We ran vdW-DF-cx on the (110) face of AuAgCuIn3 (C2/m, no. 12) (14.1 Å film) and found that its DOS within ~0.2 eV of E_F is 0.352 states/eV per atom. We ran PBEsol on the (100) surface of Mg3Si2 (P43212) (10.4 Å film) and found that its surface energy per unit area is 0.80 J/m².